Simulation summary

PBEsol gives ZnSiN2 (I-42d) a static dielectric constant of 10.